First-principles data

- Ga2SSe2 [I41md], neutral S interstitial, 50-atom cell: DFT-HSE06 computed largest Eg near the Fermi energy 2.905 eV, computed ε(lowest unoccupied) − ε(highest occupied) 2.905 eV
- BaCaGa2Pt2 [P-3m1, trigonal]: DFT-PBEsol enthalpy of formation -0.80 eV/atom